EAM (force field) run on CoAg2Cu in P2/m, No. 10 finished: frequency of the lowest Γ-point optical mode (negative values denote imaginary frequencies) = 62.36 cm⁻¹
PBEsol run on Mg2TaSb3O12 in Cmm2, No. 35 finished: frequency of the lowest Γ-point optical mode (negative values denote imaginary frequencies) = 83.17 cm⁻¹, ⟨ε∞⟩ = 4.424, long-wavelength index of refraction (isotropic average) = 2.103
LDA run on LiInTe2 in P3m1, No. 156 finished: frequency of the lowest Γ-point optical mode (negative values denote imaginary frequencies) = 24.04 cm⁻¹
PET-OMat-S (machine-learned potential) run on Mg2WB6 in P6/mmm, No. 191 finished: frequency of the lowest Γ-point optical mode (negative values denote imaginary frequencies) = 100.6 cm⁻¹
r2SCAN run on alpha-Zr finished: frequency of the lowest Γ-point optical mode (negative values denote imaginary frequencies) = 90.18 cm⁻¹
PET-OMAD-S+D3(BJ) (machine-learned potential) run on BaTiO3 in Pm-3m, on the lattice of SrTiO3 finished: frequency of the lowest Γ-point optical mode (negative values denote imaginary frequencies) = 155.7 cm⁻¹
PBEsol run on Cd2GeSiO6 in R3, No. 146, +0.8% uniaxial strain along [0001] finished: frequency of the lowest Γ-point optical mode (negative values denote imaginary frequencies) = 110.2 cm⁻¹, ⟨ε∞⟩ = 4.471, long-wavelength index of refraction (isotropic average) = 2.115, double refraction (ne − no) = 0.068
PBE+D3(BJ) run on BiSbTe3 in R3m, No. 160, -2.25% biaxial strain in the (0001) plane finished: frequency of the lowest Γ-point optical mode (negative values denote imaginary frequencies) = 46.43 cm⁻¹